Calculated properties

* Al<sub>4</sub>GaP<sub>5</sub> in Imm2, Cr atom occupying a Ga lattice site: hybrid DFT (HSE06) (+/0) level relative to the valence band maximum 0.53 eV, (+/0) level's depth below the conduction band minimum 1.74 eV, (0/-) level relative to the valence band maximum 1.29 eV, (0/-) level's depth below the conduction band minimum 0.99 eV
* Au<sub>3</sub>O<sub>6</sub>Sc in P-1, N atom occupying an O lattice site, Wyckoff position 2i (0.32, 0.65, 0.67): hybrid DFT (HSE06) (0/-) level relative to the valence band maximum 2.17 eV, (0/-) level's depth below the conduction band minimum 0.37 eV
* H<sub>4</sub>K<sub>2</sub>Mg in I4/mmm, H interstitial: hybrid DFT (HSE06) (+/-) level relative to the valence band maximum 2.82 eV, (+/-) level's depth below the conduction band minimum 1.69 eV
* Nb<sub>3</sub>O<sub>24</sub>Sc<sub>11</sub> in P1, interstitial H atom: r²SCAN with HSE06 band edges (+/-) level relative to the valence band maximum 3.48 eV, (+/-) level's depth below the conduction band minimum 1.04 eV
* orthorhombic CaO<sub>3</sub>Sn, La atom occupying a Ca lattice site: r²SCAN with HSE06 band edges (remark: further charges may be stable) (+/0) level relative to the valence band maximum 4.16 eV, (+/0) level's depth below the conduction band minimum 0.02 eV
* AlCdSbTe in R3m, N atom occupying a Te lattice site: hybrid DFT (HSE06) (0/-) level relative to the valence band maximum 0.05 eV, (0/-) level's depth below the conduction band minimum 1.73 eV
* zinc-blende GaSb in F-43m, Zn atom occupying a Ga lattice site: r²SCAN+rVV10 with HSE06 band edges (0/-) level relative to the valence band maximum 0.02 eV, (0/-) level's depth below the conduction band minimum 0.86 eV; vs observed: GaSb (zincblende, F-43m): defect level above the valence band 0.037 eV (for Zn, acceptor, approximate), defect level above the valence band 0.02 eV (for Zn, acceptor)
* ClGaTe in Pnnm, Cr atom occupying a Ga lattice site: hybrid DFT (HSE06) (0/-) level relative to the valence band maximum 1.40 eV, (0/-) level's depth below the conduction band minimum 1.62 eV, (-/3-) level relative to the valence band maximum 2.85 eV, (-/3-) level's depth below the conduction band minimum 0.18 eV
* monoclinic HfO<sub>2</sub> in P2<sub>1</sub>/c, F atom occupying an O lattice site next to an interstitial N atom: hybrid DFT (HSE06) (remark: F_O–N_i(-2) can rearrange into a lower defect; F_O–N_i can rearrange into a lower defect) (0/2-) level relative to the valence band maximum 3.30 eV, (0/2-) level's depth below the conduction band minimum 2.38 eV
* tetragonal BaMoO<sub>4</sub>, Cl atom occupying an O lattice site: r²SCAN with HSE06 band edges (+/0) level relative to the valence band maximum 3.64 eV, (+/0) level's depth below the conduction band minimum 1.95 eV
* Ca<sub>3</sub>OSi in Imma, Cl atom occupying an O lattice site: r²SCAN with HSE06 band edges (+/0) level relative to the valence band maximum 0.59 eV, (+/0) level's depth below the conduction band minimum 0.00 eV
* 2H-S<sub>2</sub>W in P6<sub>3</sub>/mmc, Ge atom occupying a S lattice site: hybrid DFT (HSE06) (-/2-) level relative to the valence band maximum 1.14 eV, (-/2-) level's depth below the conduction band minimum 0.44 eV